Q: What does r2SCAN give for a nearest-neighbor Al_Y–Al_Y pair in cubic Y2O3 (space group Ia-3) (charge state 0, Y site with 6 O neighbours at 2.25–2.33 Å and Y site with 6 O neighbours at 2.28 Å) (remark: such values missed their lab check, which had only other elements)?
A: The Y 3d initial-state CLS (binding-energy scale, perfect-crystal reference) of one atom at a distance of 2.7 Å from the defect centre is 0.14 eV, the initial-state Y 3d BE shift vs. the perfect crystal (avg. of 2 atoms, 4.3 Å from defect center) is 0.18 eV, the initial-state Y 3d BE shift vs. the perfect crystal (avg. of 2 atoms, 4.6 Å from defect center) is 0.08 eV, the Y 3d initial-state CLS (binding-energy scale, perfect-crystal reference) of one atom at a distance of 5.1 Å from the defect centre is 0.32 eV and the Y 3d initial-state CLS (binding-energy scale, perfect-crystal reference) of one atom at a distance of 5.3 Å from the defect centre is -0.01 eV.